[HSE06] monoclinic C14H8N2 (#14): calculated electronic band gap = 3.36 eV
[HSE06] monoclinic CsCrAs2O7 (#14): calculated electronic band gap = 4.37 eV
[HSE06] cubic Cs2BiPaO6 (#225): calculated electronic band gap = 2.19 eV
[HSE06] orthorhombic CaCuO2 (#65): calculated electronic band gap = 2.89 eV [experimental value: CaCuO2 (P4/mmm): band gap 1.5 eV]
[r²SCAN] Cr4MnAl (P4/mmm): calculated electronic band gap = 0.00 eV
[GW (G₀W₀@r²SCAN)] La3BiO7 (Cmcm): calculated electronic band gap = 3.07 eV
[HSE06] Rb2Li4Gd4S9 (C2/m): calculated electronic band gap = 2.88 eV
[HSE06] tetragonal Cs4HSeCl (#107): calculated electronic band gap = 2.89 eV
[r²SCAN] orthorhombic ScNbRh2Bi2 (#31): calculated electronic band gap = 0.61 eV
[HSE06] triclinic C13H11BrF3NO4 (#2): calculated electronic band gap = 4.31 eV
[HSE06] monoclinic Na4PtSc3O8 (#12): calculated electronic band gap = 2.39 eV
[r²SCAN+U] tetragonal RaLa2Cr2O7 (#139): calculated electronic band gap = 2.58 eV